With DFT-r2SCAN, we obtain for K4As2O5 (space group #8) an energy separation between the two highest valence bands of 0.45 eV.

With DFT-r2SCAN, we obtain for Au6In2Sb (space group #164) a plasma frequency of 6.67 eV, a square root of the mean-square Fermi velocity of 10.4 ×10⁵ m/s, a resistivity–mean free path product (ρλ) of 12.0 ×10⁻¹⁶ Ω m², a smallest principal plasma frequency of 5.72 eV, a largest principal value of ω_p of 7.09 eV and a product of bulk resistivity and mean free path (ρ_0λ) along the optimal axis of 10.5 ×10⁻¹⁶ Ω m².

Calculations on Hf3Ti2Zn (space group #65) with DFT-r2SCAN yield a Ti-site V_zz of 0.44 ×10²¹ V/m², an EFG asymmetry (Ti) of 0.31, a Ti quadrupolar coupling magnitude of 2.65 MHz, a max. NQR freq. (Ti) of 0.562 MHz, a Zn-site V_zz of 2.28 ×10²¹ V/m² and an EFG asymmetry (Zn) of 0.83.

Calculations on Sn5SbTe4 (space group #139) with r2SCAN+rVV10 yield a bulk resistivity times mean free path along the axis where the product is largest of 58.3 ×10⁻¹⁶ Ω m².

With DFT-HSE06, we obtain for KBe3NiF9 (space group #188) a computed minimum direct band gap of 6.80 eV.

Calculations on Cs3Tl2Br5Cl2 (space group #139) with r2SCAN+rVV10 yield an occupied Br 4p band center relative to the Fermi level of -2.75 eV, a chlorine 3p occupation number per atom of 5.6 and an occupied Cl 3p band center relative to the Fermi level of -2.52 eV.

With r2SCAN+rVV10, we obtain for ordered Na0.8Li0.2Bi (space group #123) a CIE L* of 88, a CIELAB a* of 0.00, a CIE 1976 b* coordinate of -1 and a C* value in CIELAB color space of 1.

With DFT-r2SCAN, we obtain for La2Zn4Ga3Ge (space group #115) a germanium 4p occupation number per atom of 3.1 and an occupied Ge 4p band center relative to the Fermi level of -3.28 eV.

Calculations on SbCl2F5 (space group #2) with r2SCAN+rVV10 yield a m*_DOS (electrons) of 2.3 m_e, an effective density of states at the conduction band edge at room temperature of 8.8e+19 cm^-3, an energy separation between the two lowest conduction bands of 1.43 eV, a m_h* of 35 m_e, a density of states effective mass of holes of 27 m_e and a valence-band effective DOS at room temperature of 3.4e+21 cm^-3.

Calculations on Sr2LaPuO6 (space group #14) with r2SCAN+U yield a plutonium 5f occupation number per atom of 4.6, a normalized first moment of the occupied Pu 5f projected density of states about the VBM of -1.45 eV, an oxygen 2p occupation number per atom of 4.9 and a normalized first moment of the occupied O 2p projected density of states about the VBM of -1.92 eV.

With DFT-r2SCAN, we obtain for Ta3CP (space group #63) a computed E_g (with SOC) of 0.00 eV.

With DFT-HSE06, we obtain for tetragonal K2ReCl6 (space group #128) a computed energy gap of 2.75 eV.

With r2SCAN+rVV10, we obtain for AgBSe2 (space group #12) an effective electron mass at 23° to the c direction of 0.24 m_e, an electron effective mass along [010] of 0.35 m_e and an electron effective mass along a direction 16° from [101] of 1.5 m_e.

Calculations on RbSb(AsO4)2 (space group P-3) with DFT-r2SCAN yield a rubidium 4p occupation number per atom of 6.0, a normalized first moment of the occupied Rb 4p projected density of states about the VBM of -7.65 eV, an antimony 5s occupation number per atom of 0.7, a normalized first moment of the occupied Sb 5s projected density of states about the VBM of -9.13 eV, an antimony 5p occupation number per atom of 1.1 and a normalized first moment of the occupied Sb 5p projected density of states about the VBM of -5.81 eV.

Calculations on BaSr3Mo4O12 (space group P4/nmm) with r2SCAN+U yield a net magnetic moment μ of 0.00 μ_B/atom.

Calculations on MgPd4Sb2 (space group #123) with DFT-r2SCAN yield an average interband contribution to Im(ε) in the 800–2500 nm range of 13.